With r2SCAN+rVV10, we obtain for LaSeCl (space group Pnma) a 44 component of the elastic stiffness tensor in Voigt notation of 31.5 GPa, a 55 component of the elastic stiffness tensor in Voigt notation of 33.9 GPa and a 66 component of the elastic stiffness tensor in Voigt notation of 46.7 GPa. With r2SCAN+U, we obtain for FeSc2NpO8 (space group Cmmm) a mean atoms-in-molecules (AIM) charge on Fe of 1.97 e, a mean atoms-in-molecules (AIM) charge on Sc of 2.12 e, a mean atoms-in-molecules (AIM) charge on Np of 2.98 e and a mean atoms-in-molecules (AIM) charge on O of -1.15 e.